## B₄NP₂As (Cm)
HSE06 results
density of states within about 0.4 eV of the Fermi level: 0.025 states/eV per atom